Within DFT-PBEsol, VRh2Sn (I4/mmm, #139) (-0.5% equibiaxial strain in (001)) is found to have a net spin moment of 0.29 μ_B/atom. Within DFT-PBEsol, Mn2IrCo (C2/m) (remark: not the ground state; doubtful) is found to have a net spin moment of 0.23 μ_B/atom.